Computed values

Calculations on an O atom (bonded to 2 In and 1 Ga; 2.63 Å from the defect) at an O vacancy (charge 0; the missing O was bonded to 1 In, 1 Ga and 1 Zn; nearest metals Ga at 1.5 Å, In at 1.7 Å, Zn at 2.3 Å, In at 3.2 Å and Zn at 3.4 Å) in amorphous In-Ga-Zn oxide (In:Ga:Zn = 4:2:3) with r2SCAN (remark: not checked against measurements; a learned potential made the glass; with the core hole its sign may differ) yield an O 1s binding energy shift in the initial-state approximation, relative to the O mean in the pristine film of 0.16 eV and an O 1s BE shift (initial state only, same atom, defective minus pristine) of 0.04 eV.
With r2SCAN, we obtain for an O atom (bonded to 1 In and 2 Ga; 2.66 Å from the defect) at interstitial H (charge +1; as a hydroxyl; nearest metals Ga at 2.3 Å, In at 2.5 Å, In at 2.5 Å, Ga at 2.7 Å and Ga at 2.9 Å) in amorphous In-Ga-O with In:Ga = 1:2 (remark: not checked against measurements; a learned potential made the glass; without the cell's charged background, about 0.2 eV higher per unit of positive charge; with the core hole its sign may differ) an O 1s binding energy shift in the initial-state approximation, relative to the O mean in the pristine film of -0.04 eV and an O 1s BE shift (initial state only, same atom, defective minus pristine) of -0.02 eV.
Calculations on an O atom (bonded to 2 In and 2 Zn; 2.91 Å from the defect) at an O vacancy holding two H (charge 0; as two H on metals; the missing O was bonded to 2 In and 2 Zn; nearest metals Zn at 1.9 Å, Zn at 2.3 Å, In at 2.4 Å, In at 2.6 Å and Zn at 2.7 Å) in amorphous In-Zn-O with In:Zn = 1:3 with r2SCAN (remark: not checked against measurements; a learned potential made the glass; includes a lasting rearrangement of the glass; with the core hole its sign may differ) yield an O 1s binding energy shift in the initial-state approximation, relative to the O mean in the pristine film of -0.18 eV and an O 1s BE shift (initial state only, same atom, defective minus pristine) of -0.09 eV.
Calculations on an O atom (bonded to 2 In and 1 Ga; 3.03 Å from the defect) at interstitial H (charge -1; as H on metal; nearest metals Zn at 1.6 Å, Zn at 1.7 Å, Ga at 2.5 Å, Ga at 2.8 Å and In at 3.5 Å) in amorphous InGaZnO4 with r2SCAN (remark: not checked against measurements; a learned potential made the glass; usually not the lowest form at this charge; includes a lasting rearrangement of the glass; without the cell's charged background, about 0.2 eV higher per unit of positive charge; with the core hole its sign may differ) yield an O 1s binding energy shift in the initial-state approximation, relative to the O mean in the pristine film of 0.03 eV and an O 1s BE shift (initial state only, same atom, defective minus pristine) of -0.19 eV.
With r2SCAN, we obtain for an O atom (neighbours Ga at 1.82 Å (which has 4 O), In at 2.12 Å (6 O), Zn at 2.14 Å (5 O); 3.02 Å from the defect) at an O vacancy holding one H (charge +1; as H on metal; the missing O was bonded to 2 In and 1 Ga; nearest metals In at 2.1 Å, In at 2.1 Å, Ga at 2.8 Å, Zn at 3.7 Å and Ga at 3.9 Å) in In-Ga-Zn oxide (amorphous, 2:1:1 metal atomic ratio) (remark: not checked against measurements; a learned potential made the glass; includes a lasting rearrangement of the glass; without the cell's charged background, about 0.2 eV higher per unit of positive charge; with the core hole its sign may differ) an O 1s binding energy shift in the initial-state approximation, relative to the O mean in the pristine film of -0.53 eV and an O 1s BE shift (initial state only, same atom, defective minus pristine) of -0.42 eV.
With r2SCAN, we obtain for an O atom (bonded to 1 In, 1 Ga and 1 Zn; 3.94 Å from the defect) at an O vacancy (charge +2; the missing O was bonded to 3 In; nearest metals In at 2.2 Å, In at 2.9 Å, In at 3.0 Å, Zn at 3.1 Å and Ga at 3.6 Å) in In-Ga-Zn oxide (amorphous, 2:1:2 metal atomic ratio) (remark: not checked against measurements; a learned potential made the glass; without the cell's charged background, about 0.2 eV higher per unit of positive charge; with the core hole its sign may differ) an O 1s binding energy shift in the initial-state approximation, relative to the O mean in the pristine film of 0.41 eV and an O 1s BE shift (initial state only, same atom, defective minus pristine) of -0.04 eV.
Calculations on an O atom (of a hydroxyl; neighbours Zn at 1.95 Å (which has 4 O), Zn at 1.99 Å (4 O), Zn at 2.04 Å (4 O); H at 1.030 Å; 1.03 Å from the defect) at interstitial H (charge +1; as a hydroxyl; nearest metals Zn at 2.4 Å, Zn at 2.6 Å, Zn at 2.6 Å, Zn at 2.6 Å and Zn at 2.7 Å) in amorphous In-Zn oxide (In:Zn = 1:2) with r2SCAN (remark: not checked against measurements; a learned potential made the glass; the structure isn't a minimum in HSE06; without the cell's charged background, about 0.2 eV higher per unit of positive charge; with the core hole its sign may differ) yield an O 1s binding energy shift in the initial-state approximation, relative to the O mean in the pristine film of 0.76 eV and an O 1s BE shift (initial state only, same atom, defective minus pristine) of 0.47 eV.
Calculations on an O atom (neighbours Ga at 1.85 Å (which has 4 O), Ga at 1.92 Å (4 O), Ga at 2.01 Å (5 O), Zn at 2.22 Å (4 O); 2.58 Å from the defect) at an O vacancy (charge +2; the missing O was bonded to 1 Ga and 3 Zn; nearest metals Ga at 2.1 Å, Zn at 2.2 Å, Zn at 2.2 Å, Zn at 2.2 Å and Ga at 3.0 Å) in amorphous Ga-Zn-O with Ga:Zn = 1:1 with r2SCAN (remark: not checked against measurements; a learned potential made the glass; includes a lasting rearrangement of the glass; without the cell's charged background, about 0.2 eV higher per unit of positive charge; with the core hole its sign may differ) yield an O 1s binding energy shift in the initial-state approximation, relative to the O mean in the pristine film of 0.62 eV and an O 1s BE shift (initial state only, same atom, defective minus pristine) of 0.89 eV.